First-principles data

Crystal & System & Theory & Remark & Thermochemical threshold at 0 K [eV] \\
\hline
gas-phase dissociative ionization e⁻ + c-C5HF7 → C5HF6⁺ (SMILES F[C]1C(F)=CC(F)(F)C1(F)F) + F + 2 e⁻ & parent molecule: 1,3,3,4,4,5,5-heptafluorocyclopentene & ωB97M-V//ωB97X-D3(BJ) & - & 13.33 \\
the gas-phase dissociative ionization e⁻ + OBr2 → BrO + Br⁺ + 2 e⁻ & - & CCSD(T)//ωB97X-D3(BJ) & not checked against measurements & 12.98 \\
the gas-phase dissociative electron attachment e⁻ + GeFI2 → GeFI⁻ + I & - & ωB97M-V//ωB97X-D3(BJ) & not checked against measurements & -0.69 \\
the gas-phase dissociative ionization e⁻ + MoCl4(NCMe)2 → MoCl4(NCMe) + MeCN⁺ + 2 e⁻ & NCMe: acetonitrile & r2SCAN-D4//ωB97X-D3(BJ) & not checked against measurements & 12.26 \\
gas-phase ion-pair formation e⁻ + TiEtCl3 → TiEtCl2⁺ + Cl⁻ + e⁻ & - & r2SCAN-D4//ωB97X-D3(BJ) & not checked against measurements & 8.28 \\
the gas-phase dissociative ionization e⁻ + GaCl3(PH3) → GaCl2(PH3)⁺ + Cl + 2 e⁻ & - & PBE0-D3(BJ)//ωB97X-D3(BJ) & not checked against measurements & 11.00 \\
gas-phase dissociative electron attachment e⁻ + CH2=C=O → CO + CH2⁻ & parent molecule: ketene & ωB97M-V//ωB97X-D3(BJ) & not checked against measurements & 2.76 \\
the gas-phase dissociative electron attachment e⁻ + TeEtF → TeF⁻ + C2H5 & - & B2GP-PLYP-D3(BJ)//ωB97X-D3(BJ) & not checked against measurements & 0.12 \\
reaction PH2(g) + e⁻ → PH⁻(g) + H(g) & - & PBE0-D3(BJ)//ωB97X-D3(BJ) & not checked against measurements & 2.24 \\
gas-phase dissociative ionization e⁻ + GeMe2(SiH3) → GeMe2 + SiH3⁺ + 2 e⁻ & - & B2GP-PLYP-D3(BJ)//ωB97X-D3(BJ) & not checked against measurements; a structure keeps a stray imaginary mode & 9.97 \\
the gas-phase dissociative ionization e⁻ + SbOF → SbO⁺ + F + 2 e⁻ & - & PBE0-D3(BJ)//ωB97X-D3(BJ) & not checked against measurements & 12.75 \\
gas-phase ion-pair formation e⁻ + MoOCl(OEt) → MoCl(OEt)⁺ + O⁻ + e⁻ & - & CCSD(T)//ωB97X-D3(BJ) & not checked against measurements; some of this molecule's thresholds have a large triples correction & 12.71 \\
dissociative ionization of gaseous WF5(NH2) by electron impact to give WF5 + NH2⁺ + 2 e⁻ & - & ωB97M-V//ωB97X-D3(BJ) & not checked against measurements & 14.34 \\
the gas-phase ion-pair formation e⁻ + ZrF4(NHMe2) → ZrF3(NHMe2)⁺ + F⁻ + e⁻ & - & B2GP-PLYP-D3(BJ)//ωB97X-D3(BJ) & not checked against measurements & 9.05 \\
gas-phase dissociative electron attachment e⁻ + Nb(NtBu)F3 → Nb(NtBu)F2⁻ + F & - & PBE0-D3(BJ)//ωB97X-D3(BJ) & not checked against measurements & 4.98 \\
the gas-phase dissociative electron attachment e⁻ + LaBr2(NH2) → LaBr2 + NH2⁻ & - & PBE0-D3(BJ)//ωB97X-D3(BJ) & not checked against measurements & 3.59 \\
dissociative electron ionisation of an isolated CoClBr molecule into CoCl⁺, atomic bromine and 2 outgoing electrons & - & CCSD(T)//ωB97X-D3(BJ) & not checked against measurements & 12.38 \\
gas-phase ion-pair formation e⁻ + Ga(MeCp)Me2 → GaMe2⁺ + MeCp⁻ + e⁻ & - & PBE0-D3(BJ)//ωB97X-D3(BJ) & not checked against measurements & 7.20 \\
electron-induced loss of a singly charged fluorine cation from gas-phase CFClBrI leaving neutral CClBrI and 2 free electrons & - & ωB97M-V//ωB97X-D3(BJ) & - & 21.87 \\
dissociative electron ionisation of an isolated SiF2Br2 molecule into SiF2Br⁺, atomic bromine and 2 outgoing electrons & - & PBE0-D3(BJ)//ωB97X-D3(BJ) & not checked against measurements & 12.50 \\
dissociative electron attachment to gas-phase SiCl3(O2CH) producing SiCl3⁻ and O2CH & - & r2SCAN-D4//ωB97X-D3(BJ) & not checked against measurements & 1.87 \\
reaction SnI4(g) + e⁻ → SnI3⁻(g) + I(g) & - & CCSD(T)//ωB97X-D3(BJ) & not checked against measurements & -1.67 \\
the gas-phase dissociative electron attachment e⁻ + CH2(SiCl3)2 → SiCl3CHSiCl3⁻ + H & parent molecule: bis(trichlorosilyl)methane & B2GP-PLYP-D3(BJ)//ωB97X-D3(BJ) & not checked against measurements & 0.76 \\
gas-phase dissociative electron attachment e⁻ + tBuCl → CH3CCl(CH2)CH3 + H⁻ & parent molecule: tert-butyl chloride & PBE0-D3(BJ)//ωB97X-D3(BJ) & not checked against measurements & 3.56 \\